Computed values

H interstitial at the a-SiO2/a-InGaZnO4 interface, structural model 2, 0.4 Å from interface 2 in a-SiO2, bonded to 1 O for q = +1 and to 1 Zn for q = -1 by TASK (remark: one site in one model; its depth differs with its charge; the same calculation in HSE06 missed its lab check) => Et − Ev (+1/-1), a-InGaZnO4 2.44 eV
an O vacancy with added S near the interface of amorphous Al2O3 on amorphous InGaZnO4, 0.6 Å into the amorphous Al2O3 from interface 1 by HSE06 (remark: one site in one model; a metastable level; includes a wider rearrangement of the stack; this method missed its lab check) => Et − Ev (+2/+1), a-InGaZnO4 2.61 eV, Et − Ev (+1/0), a-InGaZnO4 1.57 eV